orthorhombic CsTlP₂S₆ in Imm2, -2.4% biaxial strain in the (100) plane / PET-OMAD-S (machine-learned potential) / volume 26 Å³ per atom
trigonal GeSi₅C₅Sn in P3m1 / DFT-PBEsol / volume 13 Å³ per atom
monoclinic ordered InP₀.₂₅As₀.₇₅ in Pm / PET-OMAD-S (machine-learned potential) / formation energy -0.2 eV per atom
rhombohedral ordered MgSe₀.₂Te₀.₈ in R3m / DFT-PBEsol / theoretical smallest direct gap 1.925 eV